First-principles data

compound	system	theory	remark	result
α-cristobalite SiO2(101) with 4.9 single silanols per nm²	band of the Si-O stretch of OH bonded to Si (mixed with the motion of the slab's own bonds; 2 modes per cell) at the reacting site before the step O-HfI3* + H → O-HfI2* + HI (earlier: HfI4 binds at O-H and loses I as HI), 1.6 nm² cell	DFT (PBEsol)	not checked against measurements	out-of-plane IR intensity per cell 23 km/mol
β-Si3N4(0001) (NH2: 6.0 nm⁻², NH: 6.0 nm⁻²)	band of the symmetric C-H stretch of CH3 bonded to N (mixed with the C-H stretch of CH3 bonded to N; 2 modes per cell) at the reacting site after the step N-H* + Mo(NtBu)2(NMe2)2 → N-Mo(NtBu)2(NMe2)* + HNMe2, 1.5 nm² cell	DFT (PBEsol)	not checked against measurements; the product may have lower forms; rough, from few k-points	infrared intensity per cell, sum of the two in-plane polarizations 200 km/mol
otherwise H-covered Si(110)	band of the bend of SiH bonded to three Si (2 modes per cell) at the reacting site after the step Si2H6(g) → Si2H5* + H* (at two bonded surface atoms (bare Si and bare Si)), 1.3 nm² cell	r2SCAN+rVV10	not checked against measurements; the product may have lower forms	out-of-plane IR intensity per cell 1.7 km/mol
hydroxylated α-Al2O3(0001) with a bridging OH density of 15.3 nm⁻²	band of the O-H stretch of hydrogen-bonded OH bonded to two Al (the 2nd highest in wavenumber of 4 such; one mode per cell) at the reacting site after the step O-H* + (O)2HfCl2* → (O)3HfCl* + HCl (earlier: HfCl4 binds at O-H and loses Cl as HCl, then the grafted group loses Cl as HCl to another O-H), 1.4 nm² cell	r2SCAN+rVV10	not checked against measurements; the product may have lower forms	out-of-plane IR intensity per cell 0.6 km/mol
amorphous InGaZnO4 surface carrying 6.9 × 10¹⁴ OH/cm²	band of the antisymmetric deformation of CH3 bonded to Al (2 modes per cell) at the reacting site after the step O-H* + O-AlMe2* → (O)2AlMe* + CH4 (earlier: AlMe3 monomer binds at O-H and loses Me as CH4), 1.2 nm² cell	rev-vdW-DF2	not checked against measurements; one small patch, and a learned potential made the glass; the product may have lower forms	out-of-plane IR intensity per cell 2.6 km/mol